Simulation summary

According to PET-OMat-S+D3(BJ) (machine-learned potential), stannite CdCu2GeSe4 (I-42m) (under biaxial strain of -4.5% in the (100) plane) has a volume of 22 Å³/atom.